Calculated properties

Within r2SCAN shifted to the HSE06 gap, LiEu2RuO6 (P21/c) is found to have a refractive index at 589 nm at 14° to the c axis of 2.66, a refractive index along the b axis at 589 nm of 2.68 and an index of refraction at 49° to the a-axis for a wavelength of 589 nm of 3.19. FrLiSnF6 (P312) was studied in r2SCAN shifted to the HSE06 gap, where its real part of the refractive index at 589 nm with the electric field perpendicular to c equals 1.44 and its refractive index along the c axis at 589 nm equals 1.43. h-DyMnO3 was studied in r2SCAN+U shifted to the HSE06 gap, where its real part of the refractive index at 589 nm with the electric field perpendicular to c equals 2.17 and its refractive index along the c axis at 589 nm equals 2.22. orthorhombic Cs2LiInBi2 (Ibam) was studied in r2SCAN+rVV10 shifted to the HSE06 gap, where its index of refraction along a at a wavelength of 589 nm equals 3.70, its refractive index along the b axis at 589 nm equals 3.59 and its refractive index along the c axis at 589 nm equals 4.08. rutile-type VF2 was studied in r2SCAN+U shifted to the HSE06 gap, where its real part of the refractive index at 589 nm with the electric field perpendicular to c equals 1.57 and its refractive index along the c axis at 589 nm equals 1.58. Within r2SCAN+rVV10 shifted to the HSE06 gap, triclinic C24H28Nd2O26 (P-1) is found to have a real part of the refractive index at 589 nm with the electric field 18° off the b axis of 1.55, an index of refraction at 34° to the a-axis for a wavelength of 589 nm of 1.92 and a refractive index at 589 nm nearly normal to the ab plane of 2.01. Within r2SCAN+rVV10 shifted to the HSE06 gap, monoclinic C10H16N2S2 (C2/c) is found to have an index of refraction at 589 nm approximately perpendicular to the bc-plane of 1.78, a refractive index at 589 nm at 3° to the c axis of 1.83 and a refractive index along the b axis at 589 nm of 1.91. Within r2SCAN+rVV10 shifted to the HSE06 gap, monoclinic C7H7ClO2S (P2_1/c) is found to have a refractive index at 589 nm at 9° to the c axis of 1.65, a refractive index along the b axis at 589 nm of 1.80 and an index of refraction at 589 nm approximately perpendicular to the bc-plane of 1.91. Within r2SCAN+rVV10 shifted to the HSE06 gap, trigonal LiTl2RhBr6 (P-3m1) is found to have a real part of the refractive index at 589 nm with the electric field perpendicular to c of 2.33 and a refractive index along the c axis at 589 nm of 2.25. ReH7C2O5 (P-1) was studied in r2SCAN+rVV10 shifted to the HSE06 gap, where its real part of the refractive index at 589 nm with the electric field 40° off the b axis equals 1.76, its index of refraction at 48° to the a-axis for a wavelength of 589 nm equals 1.92 and its refractive index at 589 nm at 32° to the c axis equals 1.99. tetragonal CuMg30TiO32 (P4/mmm) was studied in r2SCAN+U shifted to the HSE06 gap, where its real part of the refractive index at 589 nm with the electric field perpendicular to c equals 1.70 and its refractive index along the c axis at 589 nm equals 1.74. monoclinic RbMn2Br6 (C2/m) was studied in r2SCAN+U+rVV10 shifted to the HSE06 gap, where its refractive index at 589 nm at 49° to the c axis equals 1.69, its RI (λ = 589 nm, close to the ac-plane normal) equals 1.80 and its index of refraction at 23° to the a-axis for a wavelength of 589 nm equals 2.29. Within r2SCAN+rVV10 shifted to the HSE06 gap, monoclinic CsY(SeO3)Cl2 (P2_1/c) is found to have a refractive index along the b axis at 589 nm of 1.69, a refractive index at 589 nm at 27° to the c axis of 1.69 and an index of refraction at 14° to the a-axis for a wavelength of 589 nm of 1.74. Within r2SCAN+rVV10 shifted to the HSE06 gap, orthorhombic Cu3TaTe2Se2 (Cmm2) is found to have an index of refraction along a at a wavelength of 589 nm of 3.37, a refractive index along the b axis at 589 nm of 3.19 and a refractive index along the c axis at 589 nm of 3.22. Within r2SCAN+rVV10 shifted to the HSE06 gap, orthorhombic Sc3GaTe6 (Cmc2_1) is found to have an index of refraction along a at a wavelength of 589 nm of 4.15, a refractive index along the b axis at 589 nm of 4.02 and a refractive index along the c axis at 589 nm of 4.30. Within r2SCAN+rVV10 shifted to the HSE06 gap, trigonal HgAsP (P3m1) is found to have a real part of the refractive index at 589 nm with the electric field perpendicular to c of 3.73 and a refractive index along the c axis at 589 nm of 3.70. Within r2SCAN+rVV10 shifted to the HSE06 gap, triclinic Cs2Hg3Sn2S8 (P-1) is found to have a refractive index at 589 nm at 34° to the c axis of 2.38, an index of refraction at 43° to the a-axis for a wavelength of 589 nm of 2.45 and a real part of the refractive index at 589 nm with the electric field 44° off the b axis of 2.52. Within r2SCAN+rVV10 shifted to the HSE06 gap, monoclinic HfI2Br2 (P2/c) is found to have a refractive index along the b axis at 589 nm of 2.19, an index of refraction at 35° to the a-axis for a wavelength of 589 nm of 2.26 and a refractive index at 589 nm at 16° to the c axis of 2.32. CsMnGa2(PO4)3·2H2O (C2/c) was studied in r2SCAN+U shifted to the HSE06 gap, where its refractive index at 589 nm nearly normal to the ab plane equals 1.61, its index of refraction at 4° to the a-axis for a wavelength of 589 nm equals 1.63 and its refractive index along the b axis at 589 nm equals 1.64. monoclinic MgV2Cl6 (C2/m) was studied in r2SCAN+U+rVV10 shifted to the HSE06 gap, where its index of refraction at 30° to the a-axis for a wavelength of 589 nm equals 1.79, its refractive index at 589 nm at 45° to the c axis equals 1.85 and its RI (λ = 589 nm, close to the ac-plane normal) equals 1.86. Within r2SCAN+rVV10 shifted to the HSE06 gap, orthorhombic SrAg2GeSe4 (Pmn2_1) is found to have an index of refraction along a at a wavelength of 589 nm of 2.93, a refractive index along the b axis at 589 nm of 2.92 and a refractive index along the c axis at 589 nm of 2.95. Within r2SCAN shifted to the HSE06 gap with spin–orbit coupling, BiNbO4 (C2/c) is found to have a refractive index along the b axis at 589 nm of 2.47, an index of refraction at 64° to the a-axis for a wavelength of 589 nm of 2.59 and a refractive index at 589 nm at 24° to the c axis of 2.69. Within r2SCAN shifted to the HSE06 gap, RhAsS (Pca21) is found to have an index of refraction along a at a wavelength of 589 nm of 4.65, a refractive index along the b axis at 589 nm of 4.61 and a refractive index along the c axis at 589 nm of 4.62. KVF4 (Pna21) was studied in r2SCAN+U shifted to the HSE06 gap, where its index of refraction along a at a wavelength of 589 nm equals 1.51, its refractive index along the b axis at 589 nm equals 1.47 and its refractive index along the c axis at 589 nm equals 1.46.